Computed values

Q: What does DFT (PBEsol) give for a sheet of Ge4STe3?
A: The CBM depth below vacuum is 3.5 eV.

Task: estimate the DFT (PBE) result for the (100) surface of ZrO2 [P42/nmc] (10.8 Å film).
Answer: CBM depth below vacuum 2.5 eV
Experiment gives ZrO2 (phase not stated) an electron affinity of 2.5 eV.

Q: What does r2SCAN+rVV10 give for a 2D sheet of hafnium sulfide HfS2 [P63mc] (2 ML)?
A: The CBM depth below vacuum is 5.2 eV.

Q: What does hybrid DFT (HSE06) give for the (100) face of scandium oxide Sc2O3 [C2/m] (slab thickness = 11.3 Å)?
A: The CBM depth below vacuum is 2.0 eV.

Task: estimate the PBE+D3(BJ) result for the (11-20) face of rubidium lanthanum chloride RbLaCl4 [R-3m] (slab thickness = 5.1 Å).
Answer: CBM depth below vacuum 2.5 eV

Task: estimate the DFT (r2SCAN) result for the (11-20) face of sodium palladium carbide Na2PdC2 [P-3m1] (slab thickness = 4.5 Å).
Answer: CBM depth below vacuum 1.8 eV

Task: estimate the PBE+D3(BJ) result for a sheet of BiSb3Se4Te2 [Pm] (1 layer).
Answer: CBM depth below vacuum 4.6 eV

Task: estimate the r2SCAN+rVV10 result for a 2D sheet of tungsten molybdenum oxide WMoO6 [Pmc21] (1L nanosheet) (remark: doubtful).
Answer: CBM depth below vacuum 7.7 eV